Computed values

compound; symmetry; functional; atomic volume [Å^3/atom]
tetragonal Ru2ZrSi2; I4/mmm, tetragonal; PBEsol; 15.3